Crystal & Method & N-H distance in the transition state (breaking bond) [Å] & Magnitude of the transition state's imaginary frequency (rigid slab) [cm-1] & Net Bader charge on the adsorbate in the transition state [e] & Zero-point correction to the forward barrier [eV] \\
\hline
formation of MoO$_2$(NH$_2$)Br* and H* from MoO$_2$(NH$_3$)Br* on the Mo/N-terminated β-Mo$_2$N(001) slab & rev-vdW-DF2 & 1.39 & 1177 & -1.31 & -0.17 \\